DFT results

Formula	Space group	System	Method	Remark	Result
post-titanite CaGe2O5	-	Na atom occupying a Ca lattice site (NaCa), site fraction 1/4	PBEsol	-	substitution energy 5.46 eV
Ra2TlTaO6	Fm-3m	Zn atom occupying a Tl lattice site (ZnTl), site fraction 1/4	r²SCAN	-	unit-cell parameter a 8.468 Å; ⟨d⟩ from the doped site to its 6 NNs 2.215 Å; volume change per atom -1.750 %
IrNiO4	-	(001) surface slab, about 10 Å thick, orientation given in the ordered crystal's axes, with sulfur in place of the outermost oxygen	HSE06	doubtful: the cells may be in different spin or electronic states, so their differences needn't come from the stated change	theoretical min. direct gap 0.533 eV
Ta3Mo4Cr	P4/mmm	Fe atom occupying a Cr lattice site (FeCr), site fraction 1/4	r²SCAN	-	electronic DOS in a window of about ±0.4 eV centered on the Fermi energy 0.588 states/eV per atom; DOS spin polarization near EF 4.22 %; M_tot per cell 1.917 μ_B; maximum local spin moment 2.552 μ_B